Simulation summary

Formula & Case & Functional & Remark & Infrared intensity (per cell, field normal to the surface) [km/mol] \\
\hline
a-SiO2 with 4.1 surface OH sites per nm² & band of the bend of OH bonded to Si (one mode per cell) at the reacting site after the step O-H* + O-Si(nPr)Cl2* → (O)2Si(nPr)Cl* + HCl (earlier: Si(nPr)Cl3 binds at O-H and loses Cl as HCl), 1.5 nm² cell & rev-vdW-DF2 & not checked against measurements; one small patch, and a learned potential made the glass; the product may have lower forms & 21 \\